DFT results

Task: estimate the r²SCAN+U result for CaYCrO4 (space group Pc).
Answer: density 4.75 g/cm³ and energy above competing phases 40 meV/atom

Task: estimate the r²SCAN+D4 result for GeH3Br (space group P2_1/c).
Answer: density 2.95 g/cm³ and energy above competing phases 46 meV/atom

In experiments on TlF (Pbcm), the cohesive energy is 582 kJ/mol (heats of formation). In experiments on TlF (orthorhombic, Pbcm), the density is 8.36 g/cm³.
Task: estimate the r²SCAN+rVV10 result for thallium fluoride (TlF) (space group Cmcm).
Answer: density 8.53 g/cm³, energy above competing phases 23 meV/atom and cohesive energy 3.49 eV/atom

In experiments on CuReO4 (phase not stated), the density is 5.7 g/cm³.
Task: estimate the r²SCAN result for copper(I) perrhenate (CuReO4) (space group F-43m) (treated as non-magnetic).
Answer: density 3.37 g/cm³ and cohesive energy 5.20 eV/atom

Q: What does r²SCAN+rVV10 give for K4CuO4 (space group I4/m)?
A: The density is 3.04 g/cm³, the energy above competing phases is 93 meV/atom and the cohesive energy is 3.31 eV/atom.

Q: What does r²SCAN give for Mn5Ir3N (space group P4/mmm)?
A: The density is 12.61 g/cm³, the energy above competing phases is 37 meV/atom, the cohesive energy is 5.15 eV/atom and the states at Fermi level is 0.66 per eV per atom.

Q: What does r²SCAN give for ZnHfN2 (space group I-42d)?
A: The density is 8.40 g/cm³, the energy above competing phases is 86 meV/atom and the cohesive energy is 5.44 eV/atom.

Q: What does PBE give for Rb3GeTe3 (space group C2/m)?
A: The density is 3.87 g/cm³, the energy above competing phases is -46 meV/atom and the cohesive energy is 2.71 eV/atom.

Q: What does r²SCAN give for K2C2O5 (space group C2)?
A: The density is 2.17 g/cm³, the energy above competing phases is -21 meV/atom and the cohesive energy is 5.21 eV/atom.

Task: estimate the r²SCAN+rVV10 result for CsHgBrCl2 (space group I4/mcm).
Answer: density 5.05 g/cm³, energy above competing phases 9 meV/atom and cohesive energy 2.51 eV/atom

Task: estimate the r²SCAN result for Eu2Ir2Si (space group C2/c).
Answer: density 11.29 g/cm³, energy above competing phases -15 meV/atom, cohesive energy 5.44 eV/atom and states at Fermi level 0.98 per eV per atom

Task: estimate the PBE result for ScGa2 (space group P6/mmm).
Answer: density 5.71 g/cm³, energy above competing phases 19 meV/atom, cohesive energy 3.67 eV/atom and states at Fermi level 0.44 per eV per atom